Li2ThSnSe4 in P2/m by GGA-PBEsol -> formation energy -1.20 eV/atom
ScNbRu4 in F-43m, #216 by r2SCAN+rVV10 -> formation energy -0.19 eV/atom
Al2RuPd in Fm-3m, #225 by RPA@r2SCAN -> formation energy -0.81 eV/atom
In5Ga2N7 in I-4m2, #119 by r²SCAN -> formation energy -0.20 eV/atom